At the PBE+D3(BJ) level, the Ga₃InP₄ (010) surface in Cm (5.9 Å thin film) (remark: doubtful: it includes the strain energy of another functional's geometry) shows a surface energy of 0.97 J/m². According to PBE, a neutral Te-on-Sb antisite defect (site 3 of 4) in Sb₄Se₃Te₃ in P1 (30-atom supercell, referenced to the pure elements) has a formation energy of 1.02 eV. According to PBE+D3, SnGeSi4O12 in C2 has a hole conductivity effective mass (directional harmonic mean) of 3.001 m_0 and an excess enthalpy over a mechanical mixture of C2 GeSi₂O₆ and C2 SnSi₂O₆ of 4.171 meV/atom. At the PBE level, the GeSi₅ (112̄0) surface in P3m1 (7.8 Å thick hydrogen-passivated film) shows an EA of 3.49 eV. At the PBEsol level, a Sn substitutional on Al in AlCuGe₂P₄ in I4̄ (1 out of 4) (remark: doubtful: it includes the strain energy of another functional's geometry) shows an energy of substitution of 1.80 eV. At the PW91 level, the hexagonal nickel selenide (101̄0) surface (9.4 Å thin film) shows a DOS near E_F (about ±0.2 eV) of 0.769 states/eV per atom. According to rigid-ion Morse (force field), GeSi₃O₈ in P2/m has a polycrystalline shear modulus in the Voigt-Reuss-Hill approximation of 145.5 GPa and a Hill-averaged Young's modulus of 375.5 GPa. According to HSEsol, ScGaAl2O6 in Pm has a calculated band-gap energy of 5.14 eV.